Computed values

## adlayer of CH3C on Al-terminated D023-ZrAl3(110), supercell area of 1.47 nm²
RPBE//rev-vdW-DF2 results
remark: not checked against measurements
average formation energy per adsorbate with respect to CH4 and H2 gases, 0.7 adsorbates/nm²: 2.58 eV
average formation energy per adsorbate with respect to CH4 and H2 gases, 2.7 adsorbates/nm²: 2.74 eV
average formation energy per adsorbate with respect to CH4 and H2 gases, 4.1 adsorbates/nm²: 2.76 eV
average formation energy per adsorbate with respect to CH4 and H2 gases, 5.4 adsorbates/nm²: 2.87 eV
average formation energy per adsorbate with respect to CH4 and H2 gases, 6.8 adsorbates/nm²: 3.02 eV

## nickel adatom layer on the aluminum-terminated Ni2Al3(10-11) surface, supercell area of 1.21 nm²
RPBE//rev-vdW-DF2 results
remark: not checked against measurements; lies above a mixture of thinner and denser layers in rev-vdW-DF2
mean formation energy per adsorbate under Ni-rich conditions (μ_Ni of the bulk solid) at 14.9 nm⁻²: -0.18 eV
mean formation energy per adsorbate under Ni-rich conditions (μ_Ni of the bulk solid) at 16.5 nm⁻²: -0.14 eV

## adlayer of MoCp on Si-terminated Mo5Si3(110), supercell area of 1.68 nm²
RPBE//rev-vdW-DF2 results
remark: not checked against measurements; at best metastable in rev-vdW-DF2; a forced packing, past saturation
integral formation energy per adsorbate at 5.4 nm⁻², Mo(s)/CH4(g)/H2(g) references: 7.51 eV

## an adlayer of atomic C on Al/Cu-terminated θ-CuAl2(101), 1.41 nm² cell
optB88-vdW//rev-vdW-DF2 results
remark: not checked against measurements; the surface itself rearranges
average formation energy per adsorbate with respect to CH4 and H2 gases, 0.7 adsorbates/nm²: 2.12 eV

## Al(CH3)* on Rh(100), supercell area of 1.16 nm²
rev-vdW-DF2 results
remark: not checked against measurements; at best metastable in rev-vdW-DF2; a forced packing, past saturation
integral formation energy per adsorbate at 11.2 nm⁻², Al(s)/CH4(g)/H2(g) references: -1.18 eV
integral formation energy per adsorbate at 12.0 nm⁻², Al(s)/CH4(g)/H2(g) references: -0.85 eV

## layer of adsorbed C5H7O2 on a Pt(111) slab, 1.69 nm² cell, acac: acetylacetonate
RPBE//rev-vdW-DF2 results
remark: not checked against measurements
adsorbate formation energy, averaged over all adsorbates at 0.6/nm², with respect to CH4(g), H2O(g) and H2(g): 7.19 eV
adsorbate formation energy, averaged over all adsorbates at 1.2/nm², with respect to CH4(g), H2O(g) and H2(g): 7.24 eV
adsorbate formation energy, averaged over all adsorbates at 1.8/nm², with respect to CH4(g), H2O(g) and H2(g): 7.29 eV
adsorbate formation energy, averaged over all adsorbates at 2.4/nm², with respect to CH4(g), H2O(g) and H2(g): 7.42 eV
adsorbate formation energy, averaged over all adsorbates at 3.0/nm², with respect to CH4(g), H2O(g) and H2(g): 7.46 eV
adsorbate formation energy, averaged over all adsorbates at 3.5/nm², with respect to CH4(g), H2O(g) and H2(g): 7.67 eV

## adlayer of atomic Ni on Ni/Si-terminated NiSi(010) (axes b < a < c), supercell area of 1.16 nm²
r2SCAN+rVV10//rev-vdW-DF2 results
remark: not checked against measurements; the surface itself rearranges; at best metastable in rev-vdW-DF2; lies above a mixture of thinner and denser layers in rev-vdW-DF2; may include the slab's own magnetism; may be far too high, as forms that rebuild the surface were set aside
mean formation energy per adsorbate under Ni-rich conditions (μ_Ni of the bulk solid) at 20.8 nm⁻²: 0.11 eV